Simulation summary

ωB97X-D3(BJ) run on gaseous SiF2(OH)2, name: difluorodihydroxysilane finished: q_Hirshfeld(Si) = 0.62 e, Hirshfeld partial charge on each fluorine atom = -0.19 e, Hirshfeld charge on each OH ligand = -0.12 e
ωB97X-D3(BJ) run on gaseous SiMe3(CH2tBu), name: trimethyl(neopentyl)silane finished: q_Hirshfeld(Si) = 0.38 e, sum of Hirshfeld atomic charges within each CH3 ligand = -0.10 e, Hirshfeld charge on the neopentyl ligand = -0.08 e
ωB97X-D3(BJ) run on gaseous SiI(OMe)⁺, doublet, cation of: iodo(methoxo)silicon finished: q_Hirshfeld(Si) = 0.63 e, q_Hirshfeld(I) = 0.27 e, total Hirshfeld charge of the OCH₃ ligand = 0.10 e, spin population (Hirshfeld) of the silicon atom = 0.60, spin population (Hirshfeld) of the iodine atom = 0.28, Hirshfeld spin population of the methoxide ligand = 0.12
ωB97X-D3(BJ) run on gaseous SiMe2(NiPr2)⁺, singlet, cation of: (diisopropylamido)dimethylsilicon finished: q_Hirshfeld(Si) = 0.62 e, sum of Hirshfeld atomic charges within each CH3 ligand = 0.06 e, Hirshfeld charge on the diisopropylamido ligand = 0.25 e
ωB97X-D3(BJ) run on gaseous SiH3(hfac)⁺, doublet, in loosely held pieces, cation of: (hexafluoroacetylacetonato)silane finished: q_Hirshfeld(Si) = 0.60 e, spin population (Hirshfeld) of the silicon atom = 0.07
ωB97X-D3(BJ) run on gaseous Si(NC4H8)⁻, triplet, anion of: (pyrrolidino)silicon (remark: a ground state's spin is unsure) finished: q_Hirshfeld(Si) = -0.58 e, Hirshfeld charge on the pyrrolidino ligand = -0.41 e, spin population (Hirshfeld) of the silicon atom = 1.70, Hirshfeld spin population on the pyrrolidino ligand = 0.30
ωB97X-D3(BJ) run on gaseous SiMe(OMe)3, name: trimethoxy(methyl)silane finished: q_Hirshfeld(Si) = 0.51 e, Hirshfeld partial charge on the methyl (Me) ligand = -0.07 e, Hirshfeld fragment charge of each methoxido ligand = -0.15 e
ωB97X-D3(BJ) run on gaseous SiH2Cl2⁻, doublet, anion of: dichlorosilane (DCS) finished: q_Hirshfeld(Si) = 0.04 e, Hirshfeld partial charge on each hydrogen atom = -0.11 e, Hirshfeld partial charge on each chlorine atom = -0.41 e, spin population (Hirshfeld) of the silicon atom = 0.64, Hirshfeld spin population ρ_spin of each H = 0.03, Hirshfeld spin population ρ_spin of each Cl = 0.15
ωB97X-D3(BJ) run on gaseous SiF2(OH)⁺, singlet, cation of: difluoro(hydroxo)silicon finished: q_Hirshfeld(Si) = 1.06 e, Hirshfeld partial charge on each fluorine atom = -0.07 e, net Hirshfeld charge of the hydroxide ligand = 0.08 e
ωB97X-D3(BJ) run on gaseous SiF4(NHMe2)⁻, doublet, in loosely held pieces, anion of: (dimethylamine)tetrafluorosilicon (remark: the ion is at best metastable) finished: q_Hirshfeld(Si) = 0.23 e, least positive fluorine partial atomic charge (Hirshfeld) = -0.31 e, highest net charge on an individual fluorine atom from Hirshfeld population analysis = -0.26 e, spin population (Hirshfeld) of the silicon atom = 0.70, minimum Hirshfeld spin population on any F atom = 0.03, maximum Hirshfeld spin population on a single F atom = 0.11
ωB97X-D3(BJ) run on gaseous SiHF3⁺, doublet, cation of: trifluorosilane finished: q_Hirshfeld(Si) = 0.93 e, q_Hirshfeld(H) = 0.28 e, Hirshfeld partial charge on each fluorine atom = -0.07 e, spin population (Hirshfeld) of the silicon atom = 0.23, spin population (Hirshfeld) of the hydrogen atom = 0.64, Hirshfeld spin population ρ_spin of each F = 0.04
ωB97X-D3(BJ) run on gaseous SiBr(NMe2)2, name: bromobis(dimethylamido)silicon finished: q_Hirshfeld(Si) = 0.29 e, q_Hirshfeld(Br) = -0.16 e, q_min (Hirshfeld, one NMe2 ligand) = -0.07 e, max. Hirshfeld charge per NMe₂ ligand = -0.06 e, spin population (Hirshfeld) of the silicon atom = 0.63, spin population (Hirshfeld) of the bromine atom = 0.13
ωB97X-D3(BJ) run on gaseous SiI(OMe)2⁻, singlet, anion of: iododimethoxosilicon finished: q_Hirshfeld(Si) = 0.07 e, q_Hirshfeld(I) = -0.47 e, Hirshfeld fragment charge of each methoxido ligand = -0.30 e
ωB97X-D3(BJ) run on gaseous Si(CH2tBu)(OMe)3, name: trimethoxy(neopentyl)silane finished: q_Hirshfeld(Si) = 0.51 e, Hirshfeld charge on the neopentyl ligand = -0.06 e, minimum q_Hirshfeld among the OMe ligands = -0.15 e, maximum Hirshfeld charge among the OMe ligands = -0.14 e
ωB97X-D3(BJ) run on gaseous SiH3(CF3)⁺, doublet, cation of: (trifluoromethyl)silane (remark: the ion is at best metastable) finished: q_Hirshfeld(Si) = 0.58 e, Hirshfeld partial charge on each hydrogen atom = 0.01 e, Hirshfeld (stockholder) charge of the trifluoromethyl moiety = 0.40 e, spin population (Hirshfeld) of the silicon atom = 0.25, Hirshfeld spin population ρ_spin of each H = 0.02, Hirshfeld spin population of the trifluoromethyl group = 0.70
ωB97X-D3(BJ) run on gaseous Si(OMe)3(OiPr), name: isopropoxytrimethoxysilane finished: q_Hirshfeld(Si) = 0.55 e, Hirshfeld fragment charge of each methoxido ligand = -0.14 e, Hirshfeld charge on the isopropoxide ligand = -0.13 e
ωB97X-D3(BJ) run on gaseous SiF3(NHMe), name: trifluoro(methylamino)silane finished: q_Hirshfeld(Si) = 0.61 e, Hirshfeld partial charge on each fluorine atom = -0.19 e, Hirshfeld charge on the methylamido ligand = -0.03 e
ωB97X-D3(BJ) run on gaseous SiCl2(NH3), name: amminedichlorosilicon finished: q_Hirshfeld(Si) = 0.11 e, Hirshfeld partial charge on each chlorine atom = -0.22 e, Hirshfeld charge on the NH3 ligand = 0.34 e
ωB97X-D3(BJ) run on gaseous SiOI⁻, singlet, anion of: iodooxosilicon finished: q_Hirshfeld(Si) = 0.05 e, q_Hirshfeld(O) = -0.55 e, q_Hirshfeld(I) = -0.50 e
ωB97X-D3(BJ) run on gaseous Si(OEt), name: ethoxosilicon finished: q_Hirshfeld(Si) = 0.13 e, partial charge of the coordinated ethoxy group in the Hirshfeld scheme = -0.13 e, spin population (Hirshfeld) of the silicon atom = 0.89, ethoxy group spin population (Hirshfeld) = 0.11
ωB97X-D3(BJ) run on gaseous Si(vinyl)4⁺, doublet, rearranged, cation of: tetravinylsilane finished: q_Hirshfeld(Si) = 0.51 e, spin population (Hirshfeld) of the silicon atom = 0.16
ωB97X-D3(BJ) run on gaseous SiH3(NEt2)⁺, doublet, cation of: (diethylamino)silane finished: q_Hirshfeld(Si) = 0.46 e, Hirshfeld charge q per single-atom H ligand on the central Si = -0.03 e, Hirshfeld charge of the diethylamido group = 0.63 e, spin population (Hirshfeld) of the silicon atom = 0.04, Hirshfeld spin on each terminal H bound directly to the central Si = 0.03, Hirshfeld spin population on the NEt2 ligand = 0.92
ωB97X-D3(BJ) run on gaseous SiCl2(NH2)2⁺, doublet, cation of: diaminodichlorosilane finished: q_Hirshfeld(Si) = 0.49 e, Hirshfeld partial charge on each chlorine atom = 0.01 e, q_Hirshfeld per amido ligand = 0.24 e, spin population (Hirshfeld) of the silicon atom = 0.02, Hirshfeld spin population ρ_spin of each Cl = 0.00, spin population on each amido ligand from Hirshfeld analysis = 0.49
ωB97X-D3(BJ) run on gaseous SiBr(NMe2)3⁺, doublet, cation of: bromotris(dimethylamino)silane finished: q_Hirshfeld(Si) = 0.45 e, q_Hirshfeld(Br) = -0.01 e, q_min (Hirshfeld, one NMe2 ligand) = 0.05 e, max. Hirshfeld charge per NMe₂ ligand = 0.26 e, spin population (Hirshfeld) of the silicon atom = 0.01, spin population (Hirshfeld) of the bromine atom = 0.00